ordered In$_{0.25}$Al$_{0.75}$As (space group P$\bar{4}$3m), W$_\text{In}$ center, an ordered alloy by HSE06 -> distance from the W atom to its nearest neighbour, As (charge +1) 2.48 Å, displacement of the W atom from the lattice site (charge +1) 0.02 Å, distance from the W atom to its nearest neighbour, As (charge 0) 2.51 Å, displacement of the W atom from the lattice site (charge 0) 0.07 Å, distance from the W atom to its nearest neighbour, As (charge -1) 2.53 Å, displacement of the W atom from the lattice site (charge -1) 0.01 Å
gaseous W(OH)2Cl3 by ωB97X-D3(BJ) -> dipole moment 2.50 D
hydroxylated (0001) surface of α-quartz SiO$_{2}$ with 9.7 geminal Si-OH groups per nm², etch step (*O)2SiF2 + HCl(g) + NH3(g) → (*O)SiClF2 + *OH + NH3(g) (HCl breaking the Si-O back bond, with NH3 as the proton's relay), 1.44 nm² cell by rev-vdW-DF2//r2SCAN+rVV10 (remark: not checked against measurements; a better way to the gas may need less) -> desorption energy of the gaseous product 0.54 eV
the gas-phase ligand exchange In(C2H5)2Cl + Zn(C2H5)2 → In(C2H5)3 + Zn(C2H5)Cl by r2SCAN-D4//ωB97X-D3(BJ) (remark: not checked against measurements) -> reaction enthalpy at 298 K 10.0 kJ/mol
diamond (C), (H$_\text{i}$ + S$_\text{C}$) complex, in its lowest form at each charge by r²SCAN -> relaxation volume (charge +1, Fermi level at the valence band top) 10.2 Å³, relaxation volume (charge +1, Fermi level at the conduction band bottom) 11.0 Å³, slope of the formation energy with tensile biaxial strain in the (001) plane (charge +1, Fermi level at the valence band top) -513 meV/%, slope of the formation energy with tensile strain under uniaxial stress along [110] (charge +1, Fermi level at the valence band top, minimum over orientations) -299 meV/%, slope of the formation energy with tensile strain under uniaxial stress along [110] (charge +1, Fermi level at the valence band top, maximum over orientations) -207 meV/%
fluorinated α-Al2O3(0001), with 10.2 F per nm², ligand transfer F* + AlCl(CH3)2 → CH3* + AlFCl(CH3), which hands CH3 to a top Al atom (originally bonded to 2 O and 2 F; already with 2 CH3 in place of as many F), 1.37 nm² cell by HSE06-D3(BJ)//r2SCAN+rVV10 (remark: r2SCAN+rVV10 missed its lab check on barriers; a lower path may exist; other bonds change too; the barrier may be largely the molecule's release from another site; the product has a lower form; the starting surface has a lower form) -> overall barrier (largest rise from any state to a later one, desorption included) 4.86 eV
surface Ru(CO)$_{4}$ splitting into Ru(CO)$_{3}$ and CO, all adsorbed, on Ru/Si-terminated CsCl-type RuSi(110) precovered with 14.4 Si per nm², 0.97 nm² cell by harmonic transition-state theory on r2SCAN+rVV10//rev-vdW-DF2 (remark: the same calculation in rev-vdW-DF2 missed its lab check on clean surfaces' barriers; an adsorbed state may be short-lived; may be too fast, as any rise to the separated fragments isn't counted) -> log10 of the forward rate constant in s⁻¹ (200 °C) 9.1, log10 of the forward rate constant in s⁻¹ (300 °C) 9.6, log10 of the forward rate constant in s⁻¹ (400 °C) 9.9
zinc-blende AlAs (space group F$\bar{4}$3m), (O$_\text{As}$ + Be$_\text{Al}$) complex, charge 0, C3v symmetry by RPBE at r2SCAN's lattice -> mean distance from O to 3 Al neighbours (for the defect's O, 64-site cell, one k-point) 1.937 Å, mean distance from Be to 3 As neighbours (for the defect's Be, 64-site cell, one k-point) 2.206 Å
gas-phase ligand exchange MoCp2Cl2 + Al(CH3)3 → Mo(CH3)Cp2Cl + Al(CH3)2Cl by ωB97X-D3(BJ) -> reaction entropy at 298 K and 1 bar -11.1 J/(mol K), zero-point contribution to the reaction enthalpy 6.5 kJ/mol
t-KNbO$_{3}$(001) (space group P4mm) between TiN(001) electrodes in short circuit, 17 cation planes thick, ending in KO, rock-salt TiN strained to fit the film, started as one domain, polarity named as it started, planes counted from the interface that the polarization points away from by r2SCAN+rVV10 (remark: not checked against measurements; the electrode is strained by up to 6.0%; the film split into two opposed domains, so its polarization and field are only means) -> mean cation Bader charge in cation plane 13 0.83 e, mean cation Bader charge in cation plane 14 2.81 e, mean cation Bader charge in cation plane 15 0.83 e, mean cation Bader charge in cation plane 16 2.77 e, mean cation Bader charge in cation plane 17 0.80 e
gas-phase protolysis Cu(acac)2 + HN(CH3)2 → Cu(N(CH3)2)(acac) + Hacac, Hacac: acetylacetone (enol), acac: acetylacetonate by r2SCAN-D4//ωB97X-D3(BJ) (remark: the same calculation in ωB97M-V missed its lab check on activation energies; the saddle lies below the separated products) -> activation enthalpy at 298 K (from separated reactants, doublet path) 60.4 kJ/mol
indium zinc oxide (amorphous, 1 In per 2 Zn), O atom (bonded to 1 In and 3 Zn; 3.73 Å from the defect) at an O vacancy (charge 0; the missing O was bonded to 2 In and 1 Zn; nearest metals In at 1.6 Å, Zn at 1.6 Å, In at 2.1 Å, Zn at 2.9 Å and Zn at 3.2 Å) by r²SCAN (remark: not checked against measurements; a learned potential made the glass; with the core hole its sign may differ) -> initial-state O 1s binding-energy shift (relative to its element's mean in the defect-free film) -0.08 eV, initial-state O 1s binding-energy shift (relative to the same atom without the defect) 0.05 eV